Calculations on Ge2TaTi3 (P-3m1) with HSE06 hybrid DFT (remark: without LO-TO splitting) yield a highest zone-center phonon frequency of 316 cm⁻¹.